First-principles data

Ca3Pt2Ga2 (Pbcm) was studied in r²SCAN, where its shear modulus equals 32 GPa and its Young's modulus equals 84 GPa.
Within r²SCAN, the (211) surface of Na5TbMo4O16 (I41/a) (remark: 4f levels left out) is found to have an ionization energy of 6.24 eV.